Compound	Symmetry	Functional	Energy of mixing from GaP and AlP in the F-43m structure [meV/atom]
Al3GaP4	P-43m	MS2	0.340
AlGaP2	P-4m2	optB88-vdW	2.272